When an Al-for-Zn substitution next to a Na-for-Zn substitution (Al_Zn–Na_Zn) in zinc-blende ZnS [F-43m] (charge 0, Cs symmetry, local vibrational mode: the 4th highest of 5 found about its light atoms, mostly of atoms other than the defect's Al) is calculated with r²SCAN (remark: the defect has a further local mode, which wasn't calculated; may lie within the host's longitudinal optical band), the harmonic vibrational wavenumber is 356 1/cm.
When the first transition state in the aqueous cleavage of the Si-O bond of Si(NH2)2(OH)-OSiH3 (a cluster model of silicon oxynitride) by HF2⁻ with NH4⁺ (3 further explicit waters, etchant at 1 mol/L, its parts already together, associative path; at this point: Si-F forms) is calculated with ωB97M-V/SMD//B3LYP-D4, the Wiberg bond index (WBI) for the Si-O bond to the departing group is 0.71, the q_IAO(central Si) is 1.87 e, the IAO partial charge of the leaving oxygen atom is -1.02 e and the Si-F Wiberg bond order (forming bond) is 0.14.
We ran r²SCAN+rVV10 on ZrCl₄ on GaN(10-10) (F on every top Ga, H on every top N, one each) (coverage 1.01 per nm², intact) (remark: at best metastable, as a reacted form is lower in r2SCAN+rVV10) and found that its energy cost of deforming the surface to its adsorbed geometry is 0.23 eV, its adsorbate deformation energy is 0.76 eV, its ΔE_int of the deformed adsorbate and slab is -2.67 eV, its non-local van der Waals contribution to the adsorption energy is -0.48 eV, its ΔZPE_ads is 0.03 eV and its ω_max of the adsorbate (harmonic) is 404 1/cm.
We ran harmonic transition-state theory on rev-vdW-DF2 on the surface reaction CH₃CH(CH₃)OH_ads → CH₃CH(CH₃)O_ads + H_ads on Ru(0001) with 9.8 × 10¹⁴ cm⁻² of preadsorbed O (1.02 nm² cell) (remark: this method missed its lab check on clean surfaces' barriers; any barrier to entering the layer is left out; may be too fast, as any rise to the separated fragments isn't counted) and found that its log10 of the reactive uptake coefficient at 300 °C, excluding site blocking by the layer is -3.2.
When aluminum antimonide [F-43m] (in tension along [100], other stresses relaxed) is calculated with r²SCAN, the true tensile stress at 15% strain is 10.4 GPa, the true tensile stress at 17.5% strain is 12.0 GPa, the true tensile stress at 20% strain is 13.6 GPa, the true tensile stress at 22.5% strain is 14.9 GPa, the true tensile stress at 25% strain is 15.9 GPa and the true tensile stress at 27.5% strain is 16.5 GPa.
When an O atom (bonded to 2 In and 1 Ga at 1.84 to 2.13 Å) in amorphous oxide with a metal composition of In:Ga:Zn = 3:2:1 (defect-free, quenched sample 6) is calculated with r²SCAN with semicore states (remark: such values missed their lab check; a learned potential made the glass), the ¹⁷O NMR quadrupolar coupling parameter C_Q is 5.86 MHz.
We ran r²SCAN+rVV10 with HSE06 band edges on interstitial Ni in 1T-HfS2 [P-3m1] (remark: a lower state may be missing; less sure for a partly filled d or f shell) and found that its trap level E_t − E_v (2+/0) is 0.90 eV and its trap depth E_c − E_t (2+/0) is 0.96 eV.
We ran r²SCAN on an O atom (bonded to 1 Ga and 2 Zn; 3.96 Å from the defect) at an O vacancy holding one H (charge -1; as H on metal; the missing O was bonded to 1 In, 1 Ga and 2 Zn; nearest metals In at 1.7 Å, Zn at 2.1 Å, Zn at 2.2 Å, Ga at 2.6 Å and Ga at 3.5 Å) in amorphous In-Ga-Zn oxide (In:Ga:Zn = 1:1:2) (remark: such values missed their lab check; a learned potential made the glass; metals trap two of the electrons, and in HSE06 such forms are almost never as stable as charge +1) and found that its ¹⁷O NMR quadrupolar coupling parameter C_Q is 5.13 MHz and its EFG tensor asymmetry is 0.28.
When interstitial Pt (Ptᵢ) in zinc-blende gallium arsenide [F-43m] (net spin 1 μB at charge +1 and 0 μB at charge 0) is calculated with r²SCAN (remark: from an extrapolated curve; such barriers missed their lab check, and real ones can be far lower), the classical barrier for hole capture at charge state 0 (configuration-coordinate diagram) is 0.00 eV and the Marcus barrier height for hole trapping at the defect with charge 0 is 0.00 eV.
When the Si(SiH₃)₃-SiH₃ silicon model cluster with its Si-Si bond oxidized by H₂O₂ + F⁻ in aqueous solution (3 further explicit waters, etchant at 1 mol/L, its parts already together, multistep oxidation) is calculated with r²SCAN-D4/SMD//B3LYP-D4 (remark: this method missed its lab check; the change with temperature is unreliable), the per-bond log10 TST rate (rate in s⁻¹) for 1 M preassociated etchant at T = 80 °C is 1.5.
We ran r²SCAN+rVV10 on a short-circuited RuAl(110)/Hf₀.₅Zr₀.₅O₂(001)/RuAl(110) capacitor with a ferroelectric Pca2_1 film (8 cation planes thick, ordered alloy, CsCl-type RuAl strained to fit the film, abrupt single-domain model, polarization counted from cubic fluorite, with 1/2 O removed and 1/2 N added for each outermost cation at its top interface, polarized away from the top interface) (remark: not checked against measurements) and found that its change in electron barrier height at the top interface relative to the stoichiometric interface is 0.00 eV.
When a S-for-O substitution next to a S-for-O substitution (S_O–S_O) in β-gallium oxide (charge +1, spin 1/2, on the O site with 3 Ga at a mean 1.91 Å and the O site with 3 Ga at a mean 1.91 Å, about Ci symmetry, nucleus: Ga with 3 O at 1.81 to 1.83 Å and 1 S at 2.22 Å, 2.22 Å from the atom with the most spin, mean of 2 alike) is calculated with DD-PBE0 on HSE06 geometries (remark: this charge is never the stable one), the e²qQ/h for ⁶⁹Ga is 25.2 MHz and the spin density integrated over the atom's Voronoi cell is -0.002 electrons.
We ran r²SCAN on an Al atom (bonded to 7 Ti at 2.72 to 2.90 Å, 1 Al at 2.74 Å and 1 Hf at 3.35 Å; bonded to the added Al; in the electrode's outer plane) at Al on Ti's site (in the electrode's outer plane) in a stack of monoclinic HfO2(001) between Ti3AlC(001) electrodes (remark: one small model of the interface; the stack's own moments are left out) and found that its aluminum net charge from Bader partitioning of the ground-state density is -1.16 e.
We ran DD-RSH-CAM on a Ca-for-In substitution (Ca_In) in Al3 In1 P4 [P-43m] (an ordered alloy) and found that its r_min(Ca–P), charge state q = +1 is 2.69 angstrom, its displacement of Ca from the lattice site in charge state +1 is 0.26 angstrom, its r_min(Ca–P), charge state q = 0 is 2.68 angstrom, its displacement of Ca from the lattice site in charge state 0 is 0.25 angstrom, its r_min(Ca–P), charge state q = -1 is 2.66 angstrom and its displacement of Ca from the lattice site in charge state -1 is 0.02 angstrom.
When the band of the skeletal bend at Si bonded to C, two O and Si (mixed with the skeletal bend at Si bonded to four Si; the higher in wavenumber of 2 such; one mode per cell) at the reacting site after the step Si-H* + Si(nPr)(OMe)3 → Si-Si(nPr)(OMe)2* + MeOH on Si(100)-(2×1), with one H on each dimer atom (1.2 nm² cell) is calculated with rev-vdW-DF2 (remark: not checked against measurements; the product may have lower forms), the out-of-plane IR intensity per cell is 1.6 km/mol.
We ran PBEsol + Landauer transport on Mn at the Σ11(332)[1-10] STGB in bcc Mo (substituting for Mo, 4.3 solute atoms per nm²) (remark: the same calculation in r2SCAN missed its lab check on pure metals' clean boundaries; what a magnetic solute adds depends strongly on the functional; the functionals differ on the solute's moment; may not be converged; its magnetic state is unsure) and found that its Δγ_GB (specific resistance change from the clean GB) is -0.081 fΩ m², its AR is 0.804 fΩ m², its ⟨R⟩, average electron reflection probability is 50.0 % and its specific Landauer conductance (per unit area) is 0.6222 ×10¹⁵ S/m².